Calculated properties

PET-MAD-S 1.6 (machine-learned potential) predicts that a (10-10)-oriented surface of Ti2CN (No. 166) (4.3 Å thick film) has a surface energy γ of 3.60 J/m².

DFT-PBEsol gives TiSiO4 (Imm2) a computed minimum vertical band gap of 3.964 eV.

HSE06@PBE gives the (11-20) surface of MgCdSSe (P3m1) (6.3 Å film) a computed band gap E_g of 3.36 eV.

DFT-PBEsol predicts that a neutral As monovacancy in a sheet of As2Se3 (30-site supercell) (remark: doubtful) has an E_vac − E_VBM of 4.96 eV.